Calculated properties

PH<sub>3</sub> adsorbed on α-cristobalite SiO<sub>2</sub>(101) with 2.4 × 10¹⁴ OSiMe3 and 2.4 × 10¹⁴ OH per cm², coverage 0.61 per nm², intact by r2SCAN+rVV10 (remark: one of several forms of this termination) → distortion energy of the surface on adsorption 0.08 eV, deformation energy of the adsorbate 0.01 eV, interaction energy of the deformed adsorbate and surface -0.43 eV, nonlocal dispersion contribution to the adsorption energy -0.20 eV, change in zero-point vibrational energy on adsorption 0.06 eV, ω<sub>max</sub> of the adsorbate (harmonic) 2439 cm⁻¹
MoF<sub>6</sub> adsorbed on the clean RuO<sub>2</sub>(110) surface, coverage 0.85 per nm², intact by r2SCAN+rVV10 (remark: the slab's magnetism is unchecked; the slab's magnetism is probably much exaggerated; at best metastable, as a reacted form is lower in r2SCAN+rVV10) → distortion energy of the surface on adsorption 0.12 eV, deformation energy of the adsorbate 1.02 eV, interaction energy of the deformed adsorbate and surface -3.29 eV, nonlocal dispersion contribution to the adsorption energy -0.44 eV